Computed values

a bilayer of GaSe-type GaInS2 (S-Ga-In-S from the bottom) with its upper layer shifted 5/12 of the cell's long diagonal from AbbA AccA stacking (sites lettered from the bottom, anions in capitals, AbbA BaaB is at 1/3) was studied in r2SCAN+rVV10 (remark: not checked against measurements), where its energy relative to AbbA BaaB stacking equals 8.69 meV per unit cell, its interlayer spacing between the facing atomic planes equals 3.180 Å and its electrostatic potential step (vacuum above minus below) equals -784.4 mV.